Compound  Space group  System  observed  Functional  Remark  Result
As$_{3}$Ca$_{4}$In$_{4}$Sb  R3m  -  -  DFT (PBEsol)  -  ΔH$_{f}$ -0.61 eV per atom
CdZnS2  P3m1  (11-20) surface, 3.9 Å film  -  r2SCAN meta-GGA  -  average distance from each atom to its closest neighbor 2.306 Å; vertical distance between the film's topmost and bottommost nuclei 2.539 Å; shortest interatomic distance 2.252 Å
Mn2CoNi  P4/mmm  -  -  DFT (PBEsol)  -  ΔH$_{f}$ 0.04 eV per atom
Ga4AlAs5  I-4  neutral Al-on-As antisite (next to 1 Al and 3 Ga), 30-atom cell, from the pure elements  -  DFT (PBE)  -  ΔE$_{f}$ 2.78 eV
Cd$_{3}$S$_{2}$Se$_{2}$Zn  P3m1  -  -  LAK  -  theoretical largest energy gap near the Fermi level 1.493 eV; theoretical E$_{gap}$ (HOMO-LUMO) 1.493 eV
A15 Cr$_{3}$Si  -  -  -  PW91  -  N(E) within ~0.4 eV of E$_{F}$ 0.706 states/eV per atom
Al$_{2}$MnTe$_{4}$  Fmm2  Ga dopant on a Mn site, 1 in 4  -  PET-OMat-S (machine-learned potential)  -  ΔE$_{sub}$ -0.16 eV
HfTiSe2Te2  P2/m  sheet, 1 layer  -  DFT (PBE)  doubtful: it includes the strain energy of another functional's geometry  ΔH$_{f}$ -1.00 eV per atom
HfTe$_{4}$Ti  P$\bar{3}$m1  neutral interstitial O atom, 24-atom cell, from the pure elements  -  DFT (PBEsol)  doubtful: it includes the strain energy of another functional's geometry  ΔE$_{f}$ -2.17 eV
IrSbTe(100) slab  Pca2$_{1}$  6.4 Å film  -  PET-OMat-S (machine-learned potential)  -  γ$_{surf}$ 0.88 J/m^2
wurtzite AlSb  P63mc  -  AlSb (F-43m): formation enthalpy -50.4 kJ/mol (298 K)  LAK  doubtful: it includes the strain energy of another functional's geometry  ΔH$_{f}$ -0.22 eV per atom
Au$_{2}$Cu$_{2}$InSn  I4mm  -  -  PET-MAD-S 1.6 (machine-learned potential)  without LO-TO splitting  highest-frequency Γ mode without LO–TO splitting 174 cm^-1
Bi$_{2}$SbScSe$_{2}$Te$_{4}$  -  2D sheet  -  HSE06 hybrid DFT  -  theoretical largest energy gap near the Fermi level 1.316 eV; theoretical E$_{gap}$ (HOMO-LUMO) 1.316 eV
BiLi$_{2}$NbO$_{6}$  C2/m  -  -  DFT (PBE)  -  CBM effective mass 0.67 m0
Li$_{2}$NbO$_{6}$Ta(11$\bar{2}$0) slab  R$\bar{3}$  7.8 Å film  -  DFT (PBE)  doubtful: the cell's symmetry or starting geometry may have kept it from a lower structure  γ$_{surf}$ 1.12 J/m^2
NbS$_{4}$Se$_{2}$W$_{2}$  Cm  Cl dopant on a S site (site 3 of 4), 25% Cl  -  DFT (PBE)  doubtful: the average over energy may be far from the value at the Fermi level itself, and can even change the other way  N(E) within ~0.4 eV of E$_{F}$ 0.025 states/eV per atom